Computed values

Crystal & System & Method & Remark & Binding energy of the occupied level numbered 1 from the HOMO, degenerate sets counted once [eV] & Binding energy of the occupied level numbered 2 from the HOMO, degenerate sets counted once [eV] & Binding energy of the occupied level numbered 3 from the HOMO, degenerate sets counted once [eV] & Binding energy of the occupied level numbered 4 from the HOMO, degenerate sets counted once [eV] & Binding energy of the occupied level numbered 5 from the HOMO, degenerate sets counted once [eV] & Binding energy of the occupied level numbered 6 from the HOMO, degenerate sets counted once [eV] \\
\hline
gaseous Te(SH) & name: (sulfanyl)tellurium & G0W0@ωB97X-D3(BJ)//ωB97X-D3(BJ) & not checked against measurements & 8.4 & 8.7 & 8.8 & 10.5 & 11.4 & 11.7 \\
gaseous Rh(hfac) & name: (hexafluoroacetylacetonato)rhodium & G0W0@ωB97X-D3(BJ)//ωB97X-D3(BJ) & not checked against measurements; a ground state's spin is unsure & 8.8 & 9.0 & 9.2 & 9.4 & 10.0 & 10.0 \\
gaseous SiMe2(SiH3) & name: dimethyl(silyl)silicon & G0W0@ωB97X-D3(BJ)//ωB97X-D3(BJ) & not checked against measurements & 7.6 & 10.1 & 10.4 & 11.3 & 12.4 & 14.1 \\
gaseous Ru(CO)4(NMe3) & name: tetracarbonyl(trimethylamine)ruthenium & G0W0@ωB97X-D3(BJ)//ωB97X-D3(BJ) & not checked against measurements & 7.6 & 9.3 & 11.2 & 13.8 & 14.2 & 14.7 \\
gaseous Y(OMe) & name: methoxoyttrium & G0W0@ωB97X-D3(BJ)//ωB97X-D3(BJ) & not checked against measurements & 5.9 & 10.9 & 15.1 & 15.5 & 21.9 & 29.5 \\
gaseous SbCl & name: antimony monochloride & G0W0@ωB97X-D3(BJ)//ωB97X-D3(BJ) & not checked against measurements & 8.7 & 11.8 & 11.9 & 12.3 & 12.6 & 16.3 \\
gaseous MnBr(CO)3 & name: bromotricarbonylmanganese & G0W0@ωB97X-D3(BJ)//ωB97X-D3(BJ) & not checked against measurements & 9.4 & 10.6 & 11.8 & 15.3 & 16.4 & 16.8 \\
gaseous MoCpH2 & name: (cyclopentadienyl)dihydridomolybdenum & G0W0@ωB97X-D3(BJ)//ωB97X-D3(BJ) & not checked against measurements & 7.8 & 8.2 & 8.7 & 9.1 & 9.5 & 9.7 \\
gaseous CoBr3 & name: cobalt tribromide & G0W0@ωB97X-D3(BJ)//ωB97X-D3(BJ) & not checked against measurements & 10.3 & 10.8 & 11.1 & 11.2 & 11.3 & 11.3 \\
gaseous NbF5(NH3) & name: amminepentafluoroniobium & G0W0@ωB97X-D3(BJ)//ωB97X-D3(BJ) & not checked against measurements & 13.6 & 14.1 & 14.7 & 15.2 & 15.5 & 16.4 \\
gaseous CFBrI2 & name: bromofluorodiiodomethane & G0W0@ωB97X-D3(BJ)//ωB97X-D3(BJ) & - & 9.7 & 10.0 & 10.3 & 10.8 & 11.0 & 11.7 \\
gaseous TaO(OH)(OtBu)2 & name: bis(tert-butoxo)(hydroxo)oxotantalum & G0W0@ωB97X-D3(BJ)//ωB97X-D3(BJ) & not checked against measurements & 10.2 & 10.6 & 10.9 & 11.3 & 11.9 & 12.5 \\